Within r2SCAN, LaBO3 (Pnma) is found to have an electronic permittivity of 3.58, a lowest optical vibration at Γ of 102 cm⁻¹, a highest vibration at Γ, with the longitudinal shift of 1390 cm⁻¹ and a mean frequency of the polar vibrations of 188 cm⁻¹.
Within r2SCAN, monoclinic WO₂(SO₄) (Pc) is found to have an electronic permittivity of 3.49.